Computed values

NbTiSi4 in Amm2, #38 | PET-OMat-S (machine-learned potential) | lowest optical phonon at the zone centre (negative if imaginary) 147.9 cm⁻¹
Mn2OSe in P-4m2, #115, (001) biaxial strain, ε = +1% | DFT-PBEsol | largest spin moment on one atom 3.284 μB | energy relative to the unstrained cell 0.955 meV/atom | mean in-plane stress, positive in tension 1.034 GPa
ScInAlN3 in Imm2, #44 | DFT (LDA) | volume 11 Å³ per atom
Cs2Ba2Cl3Br3 in Pmm2, #25 | DFT-r2SCAN | density 3.208 g/cm³ | mean distance to the nearest neighbour 3.178 Å | lattice constant a 6.065 Å | lattice constant b 8.720 Å | lattice constant c 8.678 Å | mean distance from the Ba site to its 6 nearest neighbours 3.095 Å
Ti3CN2 in C2/m, #12, C2/m site ordering | TPSS (remark: doubtful: it includes the strain energy of another functional's geometry) | energy relative to the C2/c order 1.379 meV/atom
Cd2Zn3S3Te2 in R3m, #160, (11-20) biaxial strain, ε = -0.5% | Stillinger-Weber (force field) | energy relative to the unstrained cell 0.504 meV/atom | mean in-plane stress, positive in tension -0.657 GPa
Sc6Y2CN in Fm-3m, #225 | DFT-r2SCAN | density of states within about 0.2 eV of the Fermi level 1.770 states/eV per atom
fluorite-type CoSi2 in Fm-3m, -2.25% biaxial strain in the (110) plane | DFT-PBEsol | density 5.239 g/cm³ | mean distance to the nearest neighbour 2.265 Å | shortest distance from Co to its first shell of neighbours 2.265 Å | longest distance from Co to its first shell of neighbours 2.297 Å | strain normal to the (110) plane 1.834 %; vs measured: unstrained CoSi2 (cubic, Fm-3m): density 4.95 g/cm³
Ca3VSe4 in Pm-3m, #221 | LDA+U | hole mass (harmonic mean over directions) 0.360 m_e | largest spin moment on one atom 3.031 μB
Al2InGaO6 in R3 | SCAN | hole mass (harmonic mean over directions) 1.716 m_e
HgZnS2 in P3m1 | DFT-PBE | bulk modulus 57 GPa
Pb3Si4C3Ge4 in R3m, #160, at the lattice parameters of Sn3Si4C3Ge4 | r²SCAN+rVV10 | density of states within about 0.4 eV of the Fermi level 0.264 states/eV per atom
Mg2CdZn5O8 in Cm, #8, (001) biaxial strain, ε = -1% | MACE-MPA-0 (machine-learned potential) | energy relative to the unstrained cell 1.193 meV/atom | mean in-plane stress, positive in tension -1.499 GPa
LaPt2Si in R-3m, #166, at the lattice parameters of LaNi2Si | SCAN | calculated band gap 0.0 eV
ZrSi in Cmmm, #65 | DFT-PBE | lowest optical phonon at the zone centre (negative if imaginary) 107.1 cm⁻¹
CdInGaS4 in P222 | DFT-PBEsol | bulk modulus 42 GPa